{"compound": "Pt2PdIn", "space_group": "I-4m2, #119", "method": "r2SCAN", "calculated band gap with spin-orbit coupling [eV]": 0.00}
{"compound": "TbPd2Ga", "space_group": "Pnma, #62", "method": "r2SCAN", "states at the Fermi level per eV per atom of its element (Tb 5d)": 0.68, "states at the Fermi level per eV per atom of its element (Pd 4d)": 0.20, "states at the Fermi level per eV per atom of its element (Ga 4s)": 0.066, "states at the Fermi level per eV per atom of its element (Ga 4p)": 0.64}